Computed values

| Formula | Space group | Method | Result |
|---|---|---|---|
| orthorhombic TaNb5Ru6 | Cmmm | r2SCAN meta-GGA | electrons per atom (filled shells, Ta 5d) 3.7; band centre from the Fermi level (filled shells, Ta 5d) -3.70 eV; electrons per atom (filled shells, Nb 4d) 4.1; band centre from the Fermi level (filled shells, Nb 4d) -3.01 eV; electrons per atom (filled shells, Ru 4d) 7.3; band centre from the Fermi level (filled shells, Ru 4d) -3.16 eV |
| C12H10N2O5 | P-1 | r2SCAN+rVV10 | hole mass (along b) 25 m_e |
| monoclinic Ba4B8TeO19 | Cc | r2SCAN meta-GGA | electrons per atom (filled shells, Ba 5p) 5.9; band centre from the valence band top (filled shells, Ba 5p) -10.30 eV; electrons per atom (filled shells, B 2p) 1.1; band centre from the valence band top (filled shells, B 2p) -5.27 eV; electrons per atom (filled shells, Te 5s) 0.7; band centre from the valence band top (filled shells, Te 5s) -9.55 eV |
| tetragonal Ca2Ni6P5 | I4/mmm | r2SCAN meta-GGA | mean interband ε2 from 800 to 2500 nm 27 |
| monoclinic MgRuZn6 | C2/m | r2SCAN meta-GGA | interband ε2 (3 eV) 24; interband ε2 (5 eV) 7.0 |
| triclinic C24H40FeN2O4 | P-1 | r2SCAN+rVV10 | volume 8.3 Å³/atom |
| monoclinic NaVTeO5 | P2_1/c | r2SCAN meta-GGA | elastic constant (C11) 69.4 GPa; elastic constant (C12) 23.1 GPa; elastic constant (C13) 43.5 GPa; elastic constant (C22) 45.0 GPa; elastic constant (C23) 18.4 GPa; elastic constant (C33) 104 GPa |
| triclinic Sm3Os2O10 | P-1 | r2SCAN meta-GGA | mean Bader basin volume (Sm) 15.0 Å³; mean Bader basin volume (Os) 9.8 Å³; mean Bader basin volume (O) 12.1 Å³ |
| C16H18O2 | C2/c | r2SCAN+rVV10 | electrons per atom (filled shells, C 2p) 2.8; band centre from the valence band top (filled shells, C 2p) -4.87 eV; electrons per atom (filled shells, H 1s) 0.7; band centre from the valence band top (filled shells, H 1s) -5.46 eV; electrons per atom (filled shells, O 2p) 4.3; band centre from the valence band top (filled shells, O 2p) -4.73 eV |
| monoclinic Ba2V3O9 | P2_1 | r2SCAN+U | electron density of states mass 9.1 m_e; effective density of conduction states at 300 K 6.9e+20 per cm³; distance to the next conduction band of its spin 0.17 eV; hole density of states mass 22 m_e; effective density of valence states at 300 K 2.6e+21 per cm³; distance to the next valence band of its spin 1.10 eV |
| cubic MgPd3 | Fm-3m | r2SCAN meta-GGA | absorption of a small sphere in water (400 to 700 nm) 18 μm²/μm³; absorption of a small sphere in water (700 to 1350 nm) 5.0 μm²/μm³ |
| LuP3O9 | Cc | r2SCAN meta-GGA | nearest neighbours (P–O) 1.48 Å; nearest neighbours (Lu–O) 2.17 Å |